crystal & case & method & remark & e²qQ/h for ²⁵Mg [MHz] & net spin within the atom's Voronoi cell [electrons] \\
\hline
B1 MgO & N–vacancy defect pair (NO–VMg), charge 0, spin 1/2, about Cs symmetry, nucleus: Mg with 5 O at 1.96 to 2.14 Å and 1 N at 2.10 Å, 2.1 Å from the atom with the most spin & DD-PBE0 on HSE06 geometries & this charge is never the stable one & -5.98 & 0.031 \\